crystal & symmetry & case & functional & remark & result \\
\hline
orthorhombic dicalcium stannide & - & point defect Yb$_{Ca}$, 4c site (0.16, 0.25, 0.57), most favorable growth conditions for this defect & r2SCAN with HSE06 band edges & - & defect formation energy E^f for a mid-gap Fermi level -0.13 eV \\
w-aluminum nitride & - & C$_{N}$-Ti$_{Al}$ complex & PBE0 & - & (0/+) level relative to the valence band maximum 1.05 eV; (-/0) level relative to the valence band maximum 5.08 eV \\
(001) SrV$_{4}$O$_{10}$ surface & No. 2 & O-terminated, with 2 O, 2 O, O and 4 V beneath & r2SCAN+U & - & surface energy per unit area 0.34 J m-2 \\
SiSeS & P21/c & F on Se's site & HSE06 hybrid DFT & - & (0/+) level relative to the valence band maximum 1.68 eV; (0/+) level's depth below the conduction band minimum 2.01 eV; (-/0) level relative to the valence band maximum 2.26 eV; (-/0) level's depth below the conduction band minimum 1.44 eV \\
LiCaYBr$_{6}$ & No. 163 & point defect Tm$_{Ca}$ & r2SCAN+rVV10 with HSE06 band edges & further charges may be stable & zero-phonon line (ZPL) for hole capture at q = 0 4.38 eV; E$_{rel}$ (h⁺ capture at q = 0) 0.49 eV; average vibrational quantum for hole capture by a center of charge 0 27 meV; lower bound on the Huang–Rhys factor S for hole capture in charge state 0 18.2; classical hole capture barrier (q = 0) 7.82 eV; emission maximum assuming radiative hole capture by a center of charge 0 3.90 eV \\
(100) Sr$_{2}$Fe$_{3}$O$_{3}$Se$_{2}$ surface & No. 55 & O-terminated, with Fe and SrSe beneath & r2SCAN meta-GGA & - & energy of occupied surface states above the valence band maximum 0.14 eV; direction-averaged surface stress (tensile positive) 1.1 N/m \\
ZrSi$_{2}$O$_{6}$ & No. 15 & point defect Co$_{Zr}$ & r2SCAN with HSE06 band edges & further charges may be stable & number of unpaired electrons in the 0 charge state 5; number of unpaired electrons in the -1 charge state 4; number of unpaired electrons in the -2 charge state 3 \\
(101) tetragonal triiron boride surface & No. 82 & terminated by half a layer of Fe, with B beneath & r2SCAN meta-GGA & - & WF 4.25 eV \\